{"compound": "amorphous multicomponent oxide with In, Ga and Zn cations in a mole ratio of 5:1:6", "system": "O atom (bonded to 3 In and 1 Zn; 3.34 Å from the defect) at an O vacancy holding one H (charge +1; as H on metal; the missing O was bonded to 1 In, 1 Ga and 1 Zn; nearest metals Zn at 1.8 Å, Ga at 2.0 Å, In at 2.7 Å, Zn at 3.3 Å and Zn at 3.4 Å)", "method": "HSE06 on r2SCAN geometries", "remark": "such values missed their lab check; a learned potential made the glass; the sign means little, as η is near 1", "¹⁷O quadrupolar coupling constant C_Q [MHz]": 2.24}
{"compound": "beta-silicon nitride", "system": "tantalum at the silicon position (Ta_Si), charge 0, spin 1/2, about Cs symmetry, nucleus: Si with 4 N at 1.73 to 1.74 Å, 4.59 Å from the atom with the most spin", "method": "r2SCAN on HSE06 geometries", "remark": "the isotropic part lacks core polarization", "²⁹Si a_iso [MHz]": -23.9, "axial spin-dipolar term b of the ²⁹Si A-tensor (A∥ = a_iso + 2b) [MHz]": -1.53}
{"compound": "InGaZnO4 quenched into the amorphous state at 270 K ps⁻¹", "system": "O atom (bonded to 1 In, 1 Ga and 1 Zn; 3.06 Å from the defect) at an O vacancy (charge +2; the missing O was bonded to 1 In and 2 Zn; nearest metals Zn at 2.6 Å, Zn at 2.7 Å, In at 3.1 Å, Zn at 3.5 Å and Ga at 3.6 Å)", "method": "r2SCAN meta-GGA", "remark": "such values missed their lab check; a learned potential made the glass; includes a lasting rearrangement of the glass", "¹⁷O quadrupolar coupling constant C_Q [MHz]": 6.03, "electric field gradient asymmetry parameter": 0.19}
{"compound": "the reaction MoO2(NH2)Cl* → MoO2(NH)Cl* + H* on Mo/N-terminated β-Mo2N(001)", "method": "harmonic transition-state theory on RPBE//rev-vdW-DF2", "log10 of the rate constant of the forward reaction in s⁻¹ at 200 °C": -1.9, "log10 of the rate constant of the forward reaction in s⁻¹ at 300 °C": 0.7, "log10 of the rate constant of the forward reaction in s⁻¹ at 400 °C": 2.6}
{"compound": "amorphous In-Ga-Zn oxide (In:Ga:Zn = 1:3:6)", "system": "Zn atom (bonded to 3 O; to 4 O without the defect; 2.29 Å from the defect) at an O vacancy holding two H (charge +2; as one H on metal and a hydroxyl; the missing O was bonded to 1 Ga and 3 Zn; nearest metals Ga at 1.8 Å, Zn at 2.1 Å, Zn at 2.3 Å, Zn at 2.8 Å and Zn at 3.3 Å)", "method": "r2SCAN meta-GGA", "remark": "not checked against measurements; a learned potential made the glass; the structure isn't a minimum in HSE06; without the cell's charged background, about 0.2 eV higher per unit of positive charge; with the core hole its sign may differ", "initial-state ΔBE(Zn 1s) vs. the Zn mean in the defect-free film [eV]": 0.69, "Zn 1s BE shift (initial state only, same atom, defective minus pristine) [eV]": 0.92}
{"compound": "Sn-doped polar orthorhombic (Pca2_1) Hf0.5Zr0.5O2 with Sn on 6.25% of the cation sites and uncompensated vacancies on 3.12% of the O sites", "system": "zero external stress, single Hf15Zr15Sn2O62 SQS cell, concerted ferroelectric switching via tetragonal geometry", "method": "r2SCAN+rVV10", "remark": "the tetragonal structure is distorted", "average anion displacement during polarization switching, measured against the cations [Å]": 0.469, "average effective charge carried by an anion during switching [e]": -2.03}
{"compound": "gas-phase reaction Al(C2H5)I2 → AlHI2 + C2H4", "method": "optB88-vdW//PBE0-D3(BJ)", "remark": "the same calculation in ωB97M-V missed its lab check", "ΔH_rxn at 298 K [kJ/mol]": 121.5}
{"compound": "Si-rich a-SiN:H with 13 at.% H (Si52N56H16 model)", "system": "reaction Si-N + NH3 → Si-NH2 + H-N of one molecule with one Si-N bond, one representative 1.71 Å bond, attacked Si coordinated by 1 H and 3 N, leaving N by 3 Si at 115° and 118° to that bond", "method": "r2SCAN on r2SCAN+rVV10 geometries", "remark": "not checked against measurements; the glass is a bond-switching model; other bonds change too; includes a lasting rearrangement of the glass", "pre-reaction complex (PRC) formation energy from the free gas molecule and the empty glass host [eV]": 0.98}
{"compound": "the gas-phase dissociative ionization e⁻ + BHEt → BH + C2H5⁺ + 2 e⁻", "method": "ωB97M-V//ωB97X-D3(BJ)", "remark": "not checked against measurements", "thermochemical reaction threshold ΔE(0 K) [eV]": 11.39}
{"compound": "Ni segregated at the Σ5 (210)[001] symmetric tilt grain boundary in fcc Rh", "system": "replacing rhodium 1.2 Å from the grain-boundary plane, one solute atom for every 0.81 nm²", "method": "r2SCAN meta-GGA", "remark": "this method missed its lab check", "segregation energy ΔE_seg from a bulk Rh substitutional site (negative if bound) [eV]": -0.18}
{"compound": "the aqueous cleavage of the Sn-O bond of Sn(OH)3-OSn(OH)3 (a cluster model of SnO2) by HO2⁻ (keeping its O-O bond)", "system": "3 further explicit waters, etchant at 1 mol/L, a path on which the metal first binds the new group", "method": "PBE0-D3(BJ)/SMD//B3LYP-D4", "remark": "this method missed its lab check; includes the metal's uptake of water; the metal may hold too few waters; forms with a further bridge, which can be much lower, were left out", "G_rel of the reactant complex (RC) at 25 °C, with the infinitely separated reactants set to zero [kJ/mol]": -95.7, "G_rel of the 1st TS (forming Sn–O bond, 25 °C, zero at separated reactants) [kJ/mol]": -90.9, "ΔG(INT1) at 25 °C relative to separated reactants (scissile bond intact, incoming non-water ligand coordinated to the metal) [kJ/mol]": -101.5, "Gibbs free energy of TS2 (2 H transfers) relative to the separated reactants at 25 °C [kJ/mol]": -85.3, "Gibbs energy of the 2nd intermediate with respect to the infinitely separated reactants at 25 °C (bond retained, new group other than water coordinated to the metal) [kJ/mol]": -106.7, "ΔG‡ for Sn-O bond cleavage via TS3 measured from the separated reactants at 25 °C [kJ/mol]": -70.3}
{"compound": "ZrO2:Zn (9.38 cat%) in the monoclinic P21/c phase with compensating V_O on 4.69% of sites", "system": "fully relaxed, single Zr29Zn3O61 SQS", "method": "HSE06 hybrid DFT", "remark": "not checked against measurements", "theoretical electronic band gap (counting any defect levels) [eV]": 5.11}
{"compound": "Pca2_1 HfO2 (001) slab in vacuum (6 cation layers)", "system": "polar axis ∥ c, 1×2 cell (52 Å²), per cell: 2 OH⁻ added on the (+) face, as many H⁺ on the (−) face, 2 mid-film Hf replaced by Sm, 1 O vacancy", "method": "one-shot HSE06 on r2SCAN+rVV10 orbitals and geometries", "remark": "not checked against measurements; the doped film is only metastable", "solution energy (taking up bixbyite Sm2O3 and giving off monoclinic HfO2) [eV per Sm]": -0.116}
{"compound": "amorphous SiO2 film surface with an areal OH density of 4.1/nm²", "system": "reaction [C5H9O2]* + MoCl5 → Cl* + [C5H9O2]MoCl4 at a full inhibitor layer of pivalic acid (bound by tBuCOOH + OH* → C5H9O2* + H2O; 2.8 per nm²), cell footprint 1.45 nm²", "method": "HSE06-D3(BJ)//r2SCAN+rVV10", "remark": "not checked against measurements; one patch of a glass that a learned potential made; the slab has a lower form", "energy of the adsorbed products relative to the separated reactants [eV]": -0.76, "ΔE_rxn (separated reactants → separated products) [eV]": -0.07}
{"compound": "amorphous Al2O3 with 7.2 OH per nm²", "system": "methanesulfonic acid adsorbed, 1.11 nm² cell, gas at 10 Pa", "method": "transition-state theory on optB88-vdW//r2SCAN+rVV10", "remark": "not checked against measurements; one patch of a glass that a learned potential made; the slab has a lower form", "log₁₀ of the equilibrium fractional surface coverage of the undissociated molecule at 250 °C, reactions excluded": -0.8}
{"compound": "amorphous multicomponent oxide with In, Ga and Zn cations in a mole ratio of 1:3:2", "system": "Ga atom (with a share of the trapped electrons; neighbours O at 1.85, 1.89 and 1.95 Å; nearest metal Ga at 2.54 Å; 2.38 Å from the defect) at interstitial H (charge -1; as a hydroxyl; nearest metals Ga at 2.4 Å, In at 2.7 Å, In at 2.8 Å, Ga at 3.1 Å and Zn at 3.4 Å)", "method": "r2SCAN meta-GGA", "remark": "a learned potential made the glass; metals trap two of the electrons, and in HSE06 such forms are almost never as stable as charge +1", "excess s-electron population in the atomic sphere over that of the same atom in the absence of the defect": 0.07}
{"compound": "Ir(c-CCHCHCHCH)(C2H4)2* → Ir(C2H4)2* + c-CCHCHCHCH* on Ir(111)", "method": "r2SCAN+rVV10//rev-vdW-DF2", "remark": "this method puts whole depositions too far uphill", "ΔE of reaction with adsorbates at infinite separation [eV]": 0.50}
{"compound": "clean RuAl(110)", "system": "surface Ru atom (bonded to H, 6 Al and 4 Ru, and to C of the adsorbate; 0.1 Å above the adsorbate-free surface's top heavy atom) beside reacted AlMe2(OiPr) (split into C4H10AlO (on Al and Ru) and CH3 (on Ru)), surface coverage 1.00 nm⁻²", "method": "r2SCAN on r2SCAN+rVV10 geometries", "remark": "other products may be lower", "ground-state Bader charge of Ru [e]": -1.62, "q_Bader(Ru) with the core hole (hole charge included) [e]": -1.48}
{"compound": "the reaction cyclo[CCCCH(O)CH]* → CCHCH(O)CC* on Ru(10-15)", "method": "optB88-vdW//rev-vdW-DF2", "remark": "not checked against measurements", "ΔE of reaction with adsorbates at infinite separation [eV]": -0.69}
{"compound": "AlH2(MeCp) adsorbed on Al/Sc-terminated Al3Sc(111)", "method": "rev-vdW-DF2", "remark": "some starts fell apart, so it may be short-lived", "d_min(Al_ads-Al_surf) [Å]": 2.76, "minimum bond length from adsorbed-species aluminum to surface scandium [Å]": 2.86, "minimum bond length from adsorbed-species hydrogen to surface aluminum [Å]": 1.74, "minimum bond length from adsorbed-species hydrogen to surface scandium [Å]": 1.99, "d_max(Al-C) within the adsorbate [Å]": 2.33, "maximum C–C bond distance in the adsorbate [Å]": 1.50}
{"compound": "gas-phase dissociation SnMe3(CF3) → SnMe3 + CF3", "method": "B2GP-PLYP-D3(BJ)//ωB97X-D3(BJ)", "remark": "not checked against measurements", "bond dissociation energy (BDE) at 0 K [eV]": 3.01}
{"compound": "2H-WS2", "space_group": "P63/mmc", "system": "C on S's site next to a vacancy of W, 2H polytype, at the measured lattice, charge 0", "method": "r2SCAN meta-GGA", "S Bader charge (one atom, 1.5 Å from the defect center) [e]": -0.19, "S Bader charge (one atom, 2.2 Å from the defect center) [e]": -0.68, "Bader charge of one S atom 2.5 Å from the defect center (lower value of the 2 types at that distance) [e]": -0.65, "Bader charge on a single S atom at 2.5 Å from the defect centre, the higher of 2 distinct values there [e]": -0.22, "S Bader charge (one atom, 2.8 Å from the defect center) [e]": -0.21, "mean QTAIM charge q(W) of 2 atoms 3.0 Å from the centre of the defect [e]": 1.27}
{"compound": "gaseous ScCl2(OMe)", "system": "name: dichloro(methoxo)scandium", "method": "ωB97M-V//ωB97X-D3(BJ)", "O 2p character of the orbital vacated on vertical ionization [%]": 54, "Cl 3p character of the orbital vacated on vertical ionization [%]": 28, "H 1s character of the orbital vacated on vertical ionization [%]": 10, "C 2p character of the orbital vacated on vertical ionization [%]": 6, "r_rms (ionized orbital, vertical ionization) [Å]": 2.2}
{"compound": "Pca2_1 Hf0.5Zr0.5O2 (010) slab in vacuum (8 cation layers)", "system": "polar c axis, alternating Hf/Zr planes, 2 × (O → 2 F) per 27 Å² surface cell on each side", "method": "one-shot HSE06 on r2SCAN+rVV10 orbitals and geometries", "remark": "not checked against measurements", "specific surface energy (mean of both faces, relative to the crystal and free HF and H2O at 0 K) [J m⁻²]": -1.06, "total energy referenced to the monoclinic (P21/c) bulk crystal and isolated HF and H2O at T = 0 K [meV per cation]": -153.0, "polymorph energy of the bulk from which the slab was cut, measured from the monoclinic (P21/c) bulk [meV per cation]": 66.1, "substitution energy per O replaced with 2 F, relative to the clean slab, with HF as reactant and H2O as by-product (negative if exothermic) [eV]": -2.396, "ionization energy shift with respect to the bare film (referenced to the bulk band edge, average of both faces) [eV]": 0.13}
{"compound": "wurtzite GaN doped with 16.7% Lu on the cation sites", "system": "uniform switching path through layered-hexagonal, (0001) film, ε_biax = -3%, one quasirandom Ga40Lu8N48 cell", "method": "DFT-LDA", "remark": "not checked against measurements", "ferroelectric switching barrier [meV per formula unit]": 578.8, "total energy change on polarization reversal with the dopant configuration frozen [meV per formula unit]": 2.4, "c-axis spontaneous polarization, half the polarization change on switching [μC cm⁻²]": 139.6}
{"compound": "a-HfO2/a-InGaZn4O7 stack", "system": "added N atom (bonded to 3 Zn at 1.95 to 2.07 Å and 1 Hf at 2.04 Å; 1.2 Å into the amorphous InGaZn4O7 from the interface) at an O vacancy with 2 N in place of 2 O beside it (charge 0; 1.1 Å into the amorphous InGaZn4O7 from the interface) in a stack", "method": "HSE06 ΔSCF", "remark": "atoms' shifts narrowly missed their lab check; one small model of the interface; includes a wider rearrangement of the stack", "N 1s binding energy relative to the valence band maximum of amorphous InGaZn4O7, calibrated to one measured peak [eV]": 393.69}
{"compound": "otherwise H-terminated Si(110)", "system": "cell's unreacted Si-H bonds (8, held in place) around the step SiH2Cl* → SiH* + HCl(g) (at two bonded surface atoms (Si-SiH2Cl and Si-H)), cell covering 1.3 square nanometres", "method": "PBEsol Born charges", "remark": "not checked against measurements; rough, from few k-points", "total IR int. of their str. modes (before step, out-of-plane E-field) [km/mol]": 45}
{"compound": "half-Heusler MgCuSn", "system": "monocrystalline, zero surface specularity, mean over crystallographic orientations", "method": "RPBE + a Boltzmann size-effect model", "remark": "not checked against measurements; its bulk resistivity comes from a calculation that missed its lab check", "square-wire resistivity at 295 K and 5 nm linewidth [μΩ cm]": 28.4, "square-wire resistivity at 295 K and 10 nm linewidth [μΩ cm]": 17.6, "square-wire resistivity at 295 K and 20 nm linewidth [μΩ cm]": 12.0, "square-wire resistivity at 295 K and 50 nm linewidth [μΩ cm]": 8.69}
{"compound": "reaction NO* → N* + O* on Si-terminated ZrSi2(021) (axes c < a < b)", "method": "harmonic transition-state theory on optB88-vdW//rev-vdW-DF2", "remark": "the same calculation in rev-vdW-DF2 missed its lab check on barriers; no saddle was found on the path", "log10 of the backward rate constant in site⁻¹ s⁻¹ at 300 °C and unit coverages": -17.3}
{"compound": "initially bare monoclinic HfO2(-111), then modified (O replaced by 2 Br: 0.8 per nm²)", "system": "recoil ejection of Br from the surface, 5.881 eV Br recoil perpendicular to and away from the surface, site 0.20 Å below the outermost atom, 2 Br–Hf surface bonds, cell area 1.31 nm², 0 K, one run", "method": "r2SCAN molecular dynamics", "remark": "the fragment may still share charge with the slab where its flight was stopped", "potential energy change at 129.37 fs [eV]": 4.17}
{"compound": "reaction 14 CuAl2(s) + Cu(P(CH3)3)(acac)(g) → 2/3 Al2O3(s) + 8/3 Al4C3(s) + 15 CuAl(s) + AlP(s) + 8 H2(g)", "system": "acac: acetylacetonate", "method": "r2SCAN+rVV10//rev-vdW-DF2", "remark": "this method missed its lab check, putting depositions too far uphill", "electronic energy of reaction [eV]": -11.20, "free energy change of the reaction at 200 °C, 1 bar of each gas [eV]": -15.43, "free energy change of the reaction at 300 °C, 1 bar of each gas [eV]": -15.93, "free energy change of the reaction at 400 °C, 1 bar of each gas [eV]": -16.45}
{"compound": "clean (110) surface of AlAs", "system": "reaction Mg (adatom) + Al (top layer) → Mg (top layer) + Al (adatom) (an adatom's exchange into the top layer), cell cross-section 1.36 nm² parallel to the surface", "method": "r2SCAN+rVV10", "remark": "not checked against measurements; its electronic state is in doubt", "E_act [eV]": 1.76, "reverse activation energy [eV]": 1.23}